First-principles data

- Br3Sb (C2/m): PBE+D3(BJ) ΔHf -0.84 eV/atom; vs lab value: Br3Sb (orthorhombic): formation enthalpy -259.4 kJ/mol (298 K)
- CGe10SiSn4 (Pm): r2SCAN (remark: doubtful: it includes the strain energy of another functional's geometry) ΔHf 0.25 eV/atom
- ScTe10V (Amm2), sheet, 1 layer thick: MACE-MPA-0 (machine-learned potential) (remark: doubtful: it includes the strain energy of another functional's geometry) ΔHf -0.34 eV/atom
- ordered CuS0.5Se0.5 (P3m1): PBE+D3(BJ) ΔHf -0.13 eV/atom